Simulation summary

r2SCAN run on GaN, S incorporated on the N sublattice paired with F at an interstitial site, charge 0, Cs symmetry, local vibrational mode: the 6th highest of 7, in a phonon gap (remark: its lab check passed, but had no case like this) finished: vibrational isotope shift Δν in the harmonic approximation with one S lying 2.35 Å from the defect's F changed from ³²S to ³⁴S = -2.6 cm^-1
r2SCAN run on hexagonal La2O3 (space group P-3m1), N incorporated on the O sublattice paired with a vacancy on the La sublattice, charge +1, at a 4-fold site of O, C1 symmetry, local vibrational mode: the 3rd highest of 3 (remark: its lab check passed, but had no case like this) finished: ν_harm(¹⁵N) − ν_harm(¹⁴N) for isotopic substitution of the defect N = -3.0 cm^-1
r2SCAN run on AlN, C incorporated on the N sublattice paired with Sc incorporated on the Al sublattice, charge +3, C1 symmetry, local vibrational mode: the only one, mainly a stretch of N-C finished: harmonic vibrational frequency shift on substituting ¹³C for the defect's ¹²C = -25.3 cm^-1, isotopic shift in harmonic frequency on replacing ¹⁴N with ¹⁵N at a site 1.38 Å from the defect's C = -15.9 cm^-1
r2SCAN run on α-quartz GeO2, N incorporated on the O sublattice paired with H at an interstitial site, charge +1, C1 symmetry, local vibrational mode: the highest of 3, mainly a stretch of N-H finished: H→D isotope shift of the defect's harmonic vibrational frequency = -873.1 cm^-1, harmonic frequency ratio r = ω(H)/ω(D) for deuterium substitution of the defect's hydrogen = 1.367, ν_harm(¹⁵N) − ν_harm(¹⁴N) for isotopic substitution of the defect N = -7.3 cm^-1
r2SCAN run on ferroelectric orthorhombic HfO2, N incorporated on the O sublattice paired with Si incorporated on the Hf sublattice, charge +1, at a 3-fold site of O, C1 symmetry, local vibrational mode: the 3rd highest of 3 (remark: its lab check passed, but had no case like this; may lie within the host's longitudinal optical band) finished: Δω_harm (²⁸Si→³⁰Si at defect Si) = -3.2 cm^-1, ν_harm(¹⁵N) − ν_harm(¹⁴N) for isotopic substitution of the defect N = -5.7 cm^-1, harmonic wavenumber shift Δν for ¹⁸O-for-¹⁶O substitution at one oxygen atom 1.67 Å from the defect's silicon = -19.8 cm^-1
r2SCAN run on hafnon (HfO4Si), Al incorporated on the Si sublattice paired with a vacancy on the O sublattice, charge 0, Cs symmetry, local vibrational mode: the 2nd highest of 2, mainly a stretch of O-Al, in a phonon gap (remark: its lab check passed, but had no case like this) finished: harmonic wavenumber shift Δν for ¹⁸O-for-¹⁶O substitution at one oxygen atom 1.72 Å from the defect's aluminum = -27.0 cm^-1
r2SCAN run on HfZrO4 (space group Pc), La on Zr's site next to interstitial H, polar orthorhombic phase, Hf and Zr in alternate (001) planes, charge -2, C1 symmetry, local vibrational mode: the highest of 3 finished: H→D isotope shift of the defect's harmonic vibrational frequency = -404.5 cm^-1, harmonic frequency ratio r = ω(H)/ω(D) for deuterium substitution of the defect's hydrogen = 1.395
r2SCAN run on InP, P on the In site paired with S incorporated on the P sublattice, charge +1, C3v symmetry, local vibrational mode: the 5th highest of 6 found about its light atoms, shared by the defect's P and S, in a phonon gap (remark: its lab check passed, but had no case like this; further local modes may be missing) finished: harmonic frequency shift Δω for ³⁴S relative to ³²S at the defect's sulfur site = -0.7 cm^-1
r2SCAN run on rutile TiO2 (space group P42/mnm), Ga on Ti's site next to interstitial H, charge 0, C1 symmetry, local vibrational mode: the 2nd highest of 2, a bend or wag of H across its bond to O (remark: the perfect host has unstable modes in r2SCAN) finished: harmonic wavenumber shift Δν for ¹⁸O-for-¹⁶O substitution at one oxygen atom 0.98 Å from the defect's hydrogen = -1.8 cm^-1
r2SCAN run on cubic O3Y2, N incorporated on the O sublattice paired with Si incorporated on the Y sublattice, charge +4, C1 symmetry, local vibrational mode: the 6th highest of 6, shared by the defect's N and Si (remark: its lab check passed, but had no case like this) finished: Δω_harm (²⁸Si→³⁰Si at defect Si) = -3.9 cm^-1, ν_harm(¹⁵N) − ν_harm(¹⁴N) for isotopic substitution of the defect N = -8.9 cm^-1, harmonic wavenumber shift Δν for ¹⁸O-for-¹⁶O substitution at one oxygen atom 1.48 Å from the defect's nitrogen = -7.1 cm^-1
r2SCAN run on CdTe, P incorporated on the Te sublattice paired with H at an interstitial site, charge 0, C3v symmetry, local vibrational mode: the 3rd highest of 4, 2-fold degenerate (remark: the structure may be metastable in r2SCAN) finished: H→D isotope shift of the defect's harmonic vibrational frequency = -14.6 cm^-1, harmonic frequency ratio r = ω(H)/ω(D) for deuterium substitution of the defect's hydrogen = 1.054
r2SCAN run on 4H-CSi, C self-interstitial paired with O at an interstitial site, 4H polytype, charge -2, C1 symmetry, local vibrational mode: the highest of 4 found about its light atoms finished: harmonic vibrational frequency shift on substituting ¹³C for the defect's ¹²C = -25.8 cm^-1, Δω_harm (¹²C→¹³C, one C at 1.47 Å from defect C) = -20.8 cm^-1
r2SCAN run on AsGa, N at an interstitial site, charge +1, Cs symmetry, local vibrational mode: the 2nd highest of 3 (remark: the structure may be metastable in r2SCAN) finished: ν_harm(¹⁵N) − ν_harm(¹⁴N) for isotopic substitution of the defect N = -19.4 cm^-1
r2SCAN run on zinc blende Si0.5Ge0.5 (space group F-43m), Sb incorporated on the Si sublattice paired with O at an interstitial site, an ordered alloy, charge -1, Cs symmetry, local vibrational mode: the 4th highest of 8, mostly of atoms other than the defect's O finished: harmonic wavenumber shift Δν on substituting ¹⁸O for ¹⁶O at the defect's oxygen site = -0.6 cm^-1
r2SCAN run on OZn, Li incorporated on the Zn sublattice, charge -1, C3v symmetry, local vibrational mode: the highest of 2, 2-fold degenerate, in a phonon gap (remark: its lab check passed, but had no case like this) finished: harmonic isotope shift for ⁷Li → ⁶Li substitution at the defect Li site = 2.6 cm^-1
r2SCAN run on rutile O2Sn, Ga incorporated on the Sn sublattice paired with H at an interstitial site, charge 0, Cs symmetry, local vibrational mode: the highest of 4, mainly a stretch of O-H finished: H→D isotope shift of the defect's harmonic vibrational frequency = -938.4 cm^-1, harmonic frequency ratio r = ω(H)/ω(D) for deuterium substitution of the defect's hydrogen = 1.374, harmonic wavenumber shift Δν for ¹⁸O-for-¹⁶O substitution at one oxygen atom 0.98 Å from the defect's hydrogen = -11.3 cm^-1
r2SCAN run on cubic Sc2O3 (space group Ia-3), vacancy of O next to interstitial H, charge -1, C1 symmetry, local vibrational mode: the 2nd highest of 3 finished: H→D isotope shift of the defect's harmonic vibrational frequency = -264.4 cm^-1, harmonic frequency ratio r = ω(H)/ω(D) for deuterium substitution of the defect's hydrogen = 1.348
r2SCAN run on zinc-blende GaP (space group F-43m), O on P's site next to Si on Ga's site, charge 0, Cs symmetry, local vibrational mode: the 6th highest of 6, in a phonon gap (remark: its lab check passed, but had no case like this) finished: harmonic wavenumber shift Δν on substituting ¹⁸O for ¹⁶O at the defect's oxygen site = -0.5 cm^-1, Δω_harm (²⁸Si→³⁰Si at defect Si) = -1.4 cm^-1
r2SCAN run on zinc-blende ZnSe (space group F-43m), Li on Zn's site next to Li on Zn's site, charge 0, Cs symmetry, local vibrational mode: the 2nd highest of 4 finished: isotope shift of the harmonic wavenumber for ⁶Li in place of ⁷Li at both of the defect's Li = 32.2 cm^-1
r2SCAN run on 2H-Se2W, O incorporated on the Se sublattice paired with H at an interstitial site, 2H polytype, at the measured lattice, charge 0, C3v symmetry, local vibrational mode: the 4th highest of 4, 2-fold degenerate (remark: a nearby empty level may soften the modes too much) finished: H→D isotope shift of the defect's harmonic vibrational frequency = -28.8 cm^-1, harmonic frequency ratio r = ω(H)/ω(D) for deuterium substitution of the defect's hydrogen = 1.088, harmonic wavenumber shift Δν on substituting ¹⁸O for ¹⁶O at the defect's oxygen site = -15.9 cm^-1
r2SCAN run on Cu2O (space group Pn-3m), Zn on Cu's site next to interstitial H, charge 0, C1 but nearly Cs symmetry, local vibrational mode: the highest of 3, mainly a stretch of Zn-H (remark: the structure may be metastable in r2SCAN) finished: H→D isotope shift of the defect's harmonic vibrational frequency = -452.3 cm^-1, harmonic frequency ratio r = ω(H)/ω(D) for deuterium substitution of the defect's hydrogen = 1.403
r2SCAN run on rhombohedral perovskite AlLaO3, H at an interstitial site paired with H at an interstitial site, charge 0, Ci symmetry, local vibrational mode: the 3rd highest of 5, mainly a rattling of the whole H2 molecule finished: deuterium isotope shift of the vibrational frequency in the harmonic approximation (both defect H atoms replaced by D) = -398.9 cm^-1, harmonic frequency ratio r = ω(H,H)/ω(D,D) for the doubly deuterated defect = 1.404
r2SCAN run on Ge, substitutional S paired with H at an interstitial site, at the measured lattice, charge +1, C3v symmetry, local vibrational mode: the 2nd highest of 3, a bend or wag of H across its bond to Ge, 2-fold degenerate (remark: the cell may be too small) finished: H→D isotope shift of the defect's harmonic vibrational frequency = -150.5 cm^-1, harmonic frequency ratio r = ω(H)/ω(D) for deuterium substitution of the defect's hydrogen = 1.386
r2SCAN run on monoclinic O2Zr (space group P21/c), Ge incorporated on the Zr sublattice paired with the O self-interstitial, charge 0, at a 4-fold site of O, C1 symmetry, local vibrational mode: the only one, mainly a stretch of O-O (remark: its lab check passed, but had no case like this; the structure may be metastable in r2SCAN) finished: harmonic wavenumber shift Δν on substituting ¹⁸O for ¹⁶O at the defect's oxygen site = -23.9 cm^-1, isotopic shift in harmonic frequency on substituting ¹⁸O for ¹⁶O at a site 1.43 Å from the defect's O = -29.4 cm^-1